First-principles data

Formula, Space group, Functional, Volume [Å³/atom]
C20F18N4, "P-1, No. 2", rVV10, 11.9
LaZn2GaAl, "Imm2, No. 44", r²SCAN, 19.6